| compound | space group | method | remark | result |
|---|---|---|---|---|
| Fr$_{2}$AsOCl$_{3}$F$_{2}$ | Cm | r²SCAN+D3(BJ) | doubtful: it includes the strain energy of another functional's geometry | ΔE$_{f}$ -1.9 eV/atom |
| hafnium titanium zirconium nitride HfTiZr$_{2}$N | Pmmm | optPBE-vdW | - | mean atomic volume 18 Å3/atom |